gaseous ScCl3(NCMe), name: (acetonitrile)trichloroscandium by ωB97M-V//ωB97X-D3(BJ) → energy change of the anion on optimisation from the neutral geometry to a rearranged minimum -1.21 eV
amorphous In-Ga-Zn oxide (In:Ga:Zn = 1:2:1), In atom (bonded to 4 O; 3.83 Å from the defect) at an O vacancy holding one H (charge +1; as H on metal; the missing O was bonded to 1 In and 2 Ga; nearest metals Ga at 1.6 Å, Ga at 2.8 Å, In at 2.8 Å, In at 2.9 Å and Zn at 3.2 Å) by r²SCAN (remark: such values missed their lab check, which had only other elements; a learned potential made the glass) → C_Q(¹¹⁵In) 201 MHz, asymmetry ηQ of the quadrupole coupling tensor 0.68